Mg_Ti in Ti₅Si₃(0001) (Si/Ti-terminated, site depth 3.8 Å) by rev-vdW-DF2 => Δz of Mg from the topmost clean-surface atoms (positive outward) -3.78 Å, Mg displacement from the ideal lattice site 0.07 Å, Mg–Ti nearest-neighbour distance 2.63 Å, Mg–Si nearest-neighbour distance 2.64 Å, QTAIM charge of Mg 1.49 e, largest atomic displacement in the host lattice 0.07 Å
Mg-doped ferromagnetic Ni(111) (one Ni site substituted, 2.0 Å below the surface) by rev-vdW-DF2 => Δz of Mg from the topmost clean-surface atoms (positive outward) -1.95 Å, Mg displacement from the ideal lattice site 0.05 Å, Mg–Ni nearest-neighbour distance 2.49 Å, QTAIM charge of Mg 1.50 e, change in the slab's magnetic moment -2.0 μ_B, largest atomic displacement in the host lattice 0.10 Å